HfC (111) (space group Fm-3m, #225), 16.1 Å slab with stepped termination, surface cell a = 6.56 Å, b = 6.56 Å, γ = 60°, one of its two surfaces, C site at depth 2.31 Å from the outermost atom by r2SCAN meta-GGA (remark: r2SCAN probably overstates the clean faces' magnetism; may depend on the slab's thickness) -> Bader charge -2.12 e, shortest C-Hf interatomic distance 2.314 Å, local magnetic moment 0.03 μ_B
MoP (10-10) (space group P-6m2, #187), WC-type structure, 16.8 Å slab cleaved between planes 1.87 Å apart into P- and Mo-terminated faces, reconstructed in a 6.36 × 6.47 Å cell, Mo-terminated face, P atom 0.73 Å below the outermost atom by r2SCAN meta-GGA (remark: r2SCAN probably overstates the clean faces' magnetism) -> Bader charge -0.79 e, shortest P-Mo interatomic distance 2.402 Å
PbS (111) (space group Fm-3m, #225), 17.3 Å slab with stepped termination, surface cell a = 8.45 Å, b = 8.45 Å, γ = 60°, one of its two surfaces, Pb site at depth 1.55 Å from the outermost atom by r2SCAN meta-GGA (remark: may depend on the slab's thickness) -> Bader charge 0.97 e, shortest Pb-S interatomic distance 2.705 Å
ScN (211) (space group Fm-3m, #225), stepped cleavage, slab 15.6 Å thick, in-plane lattice vectors of 6.36 and 7.79 Å, top scandium atom by r2SCAN meta-GGA (remark: may depend on the slab's thickness) -> Bader charge 1.70 e, shortest Sc-N interatomic distance 1.96 Å
Si (310) (space group Fd-3m, #227), 18.1 Å slab with stepped termination, surface cell a = 10.18 Å, b = 10.18 Å, γ = 115°, one of its two surfaces, Si site at depth 0.79 Å from the outermost atom by r2SCAN meta-GGA -> Bader charge -0.05 e, d_min(Si-Si) 2.396 Å
InAs (space group F-43m), (111) surface, 21.2 Å slab, with a stepped cut in a cell of 8.64 × 8.64 Å at 60°, on one of the slab's two faces, for the As atom 0.14 Å below the outermost atom by r2SCAN meta-GGA (remark: may depend on the slab's thickness) -> Bader charge -0.86 e, shortest As-In interatomic distance 2.693 Å
SiO2 (10-10) (space group P3121, #152), α-quartz structure, 17.0 Å slab, a corrugated cut whose sides interlock by 1.15 Å, with O outermost on both sides, reconstructed in a cell of 7.31 × 7.31 Å at 96°, on one of the slab's two faces, for the Si atom 0.83 Å below the outermost atom by r2SCAN meta-GGA (remark: the slab may have begun to change phase, so it may depend on the thickness; may depend on the slab's thickness) -> Bader charge 3.24 e, shortest Si-O interatomic distance 1.605 Å